Compound & Symmetry & System & Method & Remark & Result \\
\hline
Al5P2Sb3 & R3m & - & r²SCAN & - & hole conductivity effective mass (directional harmonic mean) 0.257 m₀ \\
LaYV2O8 & No. 119 & at p = 12 GPa & HSE & - & calculated lowest direct band-gap energy E_dir 4.733 eV \\
ordered Cd0.6Mg0.4S0.2Te0.8 & No. 160 & - & r²SCAN & doubtful: two programs disagree under PBEsol & unit-cell parameter c 55.10 Å \\
K2Li2ZrTe4 & C222 & - & GGA-PBEsol & - & ΔHf -0.97 eV/atom \\
SrPbMgO2ICl & No. 8 & - & HISS+SOC & - & calculated band gap Eg 3.70 eV \\
Si3H12GaN & No. 160 & - & vdW-DF2 & - & average electron effective mass 1.06 m₀ \\
TaVMoP3 & No. 8 & - & MS-PBEl & - & near-Fermi-level density of states (DOS, window half-width ≈ 0.2 eV) 0.442 states/eV per atom \\
LiLa2CuO2S2 & No. 115 & (100) in-plane biaxial strain of +0.8% & HSE & - & calculated lowest direct band-gap energy E_dir 3.311 eV \\
RuRhPbO6 & P312 & at 8 GPa & HSE & doubtful & calculated band gap Eg 0.64 eV \\
ordered Mg0.5Cd0.25Hg0.25Te & No. 82 & - & BEEF-vdW & - & hole conductivity effective mass (directional harmonic mean) 0.262 m₀; Voigt–Reuss–Hill shear modulus 12.24 GPa; Hill-averaged Young's modulus 32.56 GPa; C11 41.49 GPa; C12 26.89 GPa \\
Pd2GaSi & No. 123 & - & SCAN+rVV10 & - & near-Fermi-level density of states (DOS, window half-width ≈ 0.2 eV) 0.288 states/eV per atom; average electron speed at the Fermi level 8.546 10⁵ m/s \\
ordered K0.5Na0.5TlI2 & No. 10 & - & GGA-PBEsol & - & average electron effective mass 0.35 m₀ \\